Simulation summary

ZrCoNi₅Si₆ (space group No. 35) by PBEsol (remark: doubtful: the average over energy may be far from the value at the Fermi level itself, and can even change the other way) -> near-Fermi-level density of states (DOS, window half-width ≈ 0.4 eV) 0.612 states/eV per atom
CaTiS₃ (calcium titanium sulfide) (space group No. 140) by HSE06 -> ΔEf -1.65 eV/atom
YIrGa (space group No. 62) by r2SCAN+SOC -> atomic volume 18.9 A^3/atom
Ti₃SiC (space group No. 62), (001) slab, 11.8 Å thick layer by r²SCAN -> workfunction 4.03 eV
Tl₂MnSnCl₆ (space group No. 148), (112̄0) slab, 7.4 Å thick layer by r²SCAN (remark: not the ground state) -> calculated band gap 3.30 eV
MgScHf (space group P4/nmm), (100) surface, 9.5 Å film by BEEF-vdW -> near-Fermi-level density of states (DOS, window half-width ≈ 0.2 eV) 1.248 states/eV per atom
Hf3Nb2Mo3C4 (space group P3m1), Re substituting for Mo (site 2 of 3), 1 in 12 by PBEsol -> near-Fermi-level density of states (DOS, window half-width ≈ 0.4 eV) 0.686 states/eV per atom
BaSrBi2NiTe2O12 (space group R3) by SevenNet-l3i5 (machine-learned potential) -> vt (polycrystal) 2.411 km/s, Debye temperature from elastic wave velocities 333.4 K